{"formula": "CuAl2-type FeGe2", "case": "ruthenium on the germanium site (Ru_Ge), 1 in 16", "xc": "r²SCAN", "substitutional energy [eV]": 0.49}
{"formula": "GaCu2Ti3", "sg": "P4/mmm", "case": "(110) slab, 3.9 Å film", "xc": "GGA-PBEsol", "N(E) within ~0.2 eV of EF [states/eV per atom]": 1.618}
{"formula": "Ni2BaSi", "case": "film, in (100) orientation,, about 10 Å thick", "xc": "HSE", "work function φ [eV]": 2.70}
{"formula": "Sn2S3Te", "sg": "P3m1", "case": "neutral Sn interstitial, 24-atom cell, from the pure elements", "xc": "rev-vdW-DF2", "energy of formation [eV]": -0.27}
{"formula": "MgAsTe2Br", "sg": "C2/m", "xc": "HSE", "theoretical VBM–CBM gap [eV]": 1.29}
{"formula": "FeIr6Ga5", "sg": "C2/m", "xc": "PBEsol+DMFT", "largest screened d-shell local moment in the paramagnetic phase [μ_B]": 2.824, "largest equal-time local magnetic moment of any d shell [μ_B]": 2.958}
{"formula": "NiEuSi2", "sg": "Cmcm", "xc": "GGA-PBEsol", "remark": "not the ground state", "net magnetization [μ_B/atom]": 1.68}
{"formula": "Cd4BeSeS4", "sg": "P1", "xc": "GGA-PBEsol", "polycrystalline longitudinal elastic wave velocity vl [km s⁻¹]": 4.415, "polycrystalline transverse sound velocity [km s⁻¹]": 2.145, "elastic Debye temperature θD [K]": 253.2}
{"formula": "BiCu2AgF8", "sg": "I422", "case": "neutral native silver interstitial (Ag_i), 24-atom cell", "xc": "r²SCAN", "theoretical width of the largest electronic gap close to EF [eV]": 1.422, "theoretical occupied-unoccupied gap [eV]": 0.000}
{"formula": "ordered Cd0.2Zn0.8Se0.8Te0.2", "sg": "Imm2", "case": "(010) slab, 6.2 Å film", "xc": "HSE", "theoretical lowest direct bandgap [eV]": 1.920}
{"formula": "Cs3K3Te2SSe3", "sg": "R3", "xc": "SCAN", "directional harmonic mean hole mass ⟨1/mh*⟩⁻¹ [m₀]": 2.569}
{"formula": "ordered W0.25Mo0.75S1.75Te0.25", "sg": "Pm", "xc": "rVV10", "theoretical width of the largest electronic gap close to EF [eV]": 0.544, "theoretical occupied-unoccupied gap [eV]": 0.544}
{"formula": "γ-MoC", "sg": "P-6m2", "case": "Sr substituting for Mo, 1 in 18", "xc": "GGA-PBEsol", "N(E) within ~0.4 eV of EF [states/eV per atom]": 0.390}
{"formula": "ordered Mg0.25Zn0.75Te", "sg": "P3m1", "case": "(11-20) slab, 4.3 Å film", "xc": "DFT-LDA", "ionisation energy [eV]": 5.96}
{"formula": "Zn6AgTi", "sg": "P4/mmm", "case": "aluminum on the zinc site (Al_Zn) (next to 2 Ag, 2 Ti and 8 Zn), 1 in 24", "xc": "GGA-PBEsol", "N(E) within ~0.4 eV of EF [states/eV per atom]": 0.375}
{"formula": "TiFe3C", "sg": "Pm-3m", "case": "neutral C vacancy, 35-atom cell, from the pure elements", "xc": "r²SCAN", "energy of formation [eV]": 0.56}
{"formula": "CaPtSn", "sg": "P31m", "case": "neutral C interstitial, 27-atom cell", "xc": "GAM", "N(E) within ~0.4 eV of EF [states/eV per atom]": 0.482}
{"formula": "HgAg2GeSe4", "sg": "I-42m", "case": "(100) slab, 11.8 Å film", "xc": "HSE", "theoretical lowest direct bandgap [eV]": 1.605}
{"formula": "Al5PAsSb3", "sg": "R3m", "case": "(11-20) surface, 6.3 Å film", "xc": "DFT-LDA", "electron affinity [eV]": 4.98}
{"formula": "Pt8Co", "sg": "I4/mmm", "case": "(100) slab, 16.5 Å film", "xc": "HSE", "theoretical VBM–CBM gap [eV]": 0.00}
{"formula": "HfTlSe2Cl", "sg": "P2_1/m", "case": "(100) slab, 8.2 Å film", "xc": "HSE12", "electron affinity [eV]": 3.57}
{"formula": "Rh3W", "sg": "P6_3/mmc", "case": "lutetium on the tungsten site (Lu_W), 1 in 6", "xc": "GGA-PBEsol", "N(E) within ~0.4 eV of EF [states/eV per atom]": 0.667}
{"formula": "InPdMg3", "sg": "C2/m", "xc": "GGA-PBEsol", "volume [Å³/atom]": 20.3}
{"formula": "NbRuP", "sg": "Pnma", "case": "(010) surface, 5.6 Å film", "xc": "r2SCAN+SOC", "N(E) within ~0.2 eV of EF [states/eV per atom]": 0.560}